Calculated properties

| crystal | symmetry | case | theory | remark | result |
|---|---|---|---|---|---|
| Ga3NP2 | I-4m2 | (100) surface, 5.5 Å film | HSE | - | spectral absorptance of the suspended film at a wavelength of 589 nm 1.314 %; spectral absorptance of the suspended film at a wavelength of 193 nm 14.79 % |
| rubidium gold copper telluride (Rb2AuCuTe2) | - | (100)-oriented film, thickness t ≈ 8 Å (ordered-cell indices), Cs substitution at the outermost Rb sites | r²SCAN | doubtful | spectral absorptance of the suspended film at a wavelength of 589 nm 4.116 % |
| AlB3N2P2 | Cm, #8 | 2D sheet, 1-layer | HSE12 | - | spectral absorptance of the suspended film at a wavelength of 589 nm 0.000 %; spectral absorptance of the suspended film at a wavelength of 193 nm 14.48 % |
| cadmium oxide (CdO) | Fm-3m, #225 | (001)-oriented surface, 16.5 Å slab | SOGGA | - | spectral absorptance of the suspended film at a wavelength of 589 nm 6.278 %; spectral absorptance of the suspended film at a wavelength of 193 nm 21.39 % |